{"formula": "F6HfMn", "sg": "R-3", "xc": "r²SCAN+U", "density [g/cm³]": 4.46, "energy above competing phases [meV/atom]": -2, "experimental value": "F6HfMn (Fm-3m): density 4.25 g/cm³ (X-ray density, X-ray powder diffraction)"}
{"formula": "FeLiNiO4", "sg": "P2/m", "case": "double counting: following, kelvin: 600", "xc": "PBEsol+DMFT at 600 K", "magnetic ions' share of the states at the poorer edge of the gap by DMFT, taken as 0 if there is no gap or a wide band sets it [%]": 1}
{"formula": "Cl3RbTi", "sg": "Cmcm", "xc": "r²SCAN+U+rVV10", "density [g/cm³]": 3.04, "energy above competing phases [meV/atom]": -57}
{"formula": "Eu(OH)3", "sg": "P-1", "xc": "PBEsol with Hubbard-I f levels", "theoretical gap in the Hubbard-I limit, where it is zero or a 4f level sets it [eV]": 3.6}